When Na2Tm2B2TeO10 (P2_1/c) is calculated with r²SCAN, the elastic tensor component C46 is 3.2 GPa.